DFT results

Task: estimate the RPBE//rev-vdW-DF2 result for breakdown of Ir(CH₂CHCH)(CO)₃ already adsorbed on iridium (100) into Ir(CO)₃* and CH₂CHCH*.
Answer: activation barrier from the adsorbed reactant 0.12 eV